YTh3P7Cl [P1, No. 1], pair in the close arrangement | DFT-r2SCAN | shortest Cl···Cl pair distance d_min 3.097 Å
Nb2Sn2S5ClSe2 [Cm, No. 8], pair in the close arrangement | PBE+D3(BJ) | shortest Cl···Cl pair distance d_min 3.307 Å